First-principles data

1. KSeO4 [P-1]: DFT (r2SCAN) maximum phonon frequency at Γ (simulation cell) 962.7 cm^-1
2. RbCdYBr5Cl [P1], +2% uniaxial strain along [001]: DFT (r2SCAN) longest Y–X distance (X = first-shell neighbor) 2.813 angstrom, average strain perpendicular to the loading direction -0.442 %
3. zirconium ditelluride [R-3m]: LDA+SOC DOS near EF (about ±0.2 eV) 0.338 states/eV per atom
4. CaCd2Sb2 [P-3m1]: PET-OMAD-S (machine-learned potential) formation energy from the elements -0.46 eV/atom